Computed values

crystal  symmetry  method  wire-grid extinction ratio at 193 nm [dB]  wire-grid transmittance at 193 nm [%]
HfTa₂C₃  P3̄m1  Meep, on r2SCAN  25.6  29